| Compound | Symmetry | Case | Functional | Result |
|---|---|---|---|---|
| AlC2SiV4 | Pm, No. 6 | at 20 GPa | PET-OMAD-S (machine-learned potential) | volume per atom 10.4 Å³/atom |
| LiBiZr2O6 | R3 | - | SevenNet-0 (machine-learned potential) | volume per atom 13.7 Å³/atom |
| Y2Sc2InN5 | R3m | -2.25% uniaxial strain along [0001], other dimensions held | PBEsol | average electron effective mass 0.34 m_e |
| Co2PtNi5 | P4/mmm | - | r2SCAN | D(E) averaged from about 0.2 eV below to about 0.2 eV above E_F 0.962 states/eV per atom; spin polarization near E_F -71.50 %; max. atomic spin moment m_s 2.026 μ_B |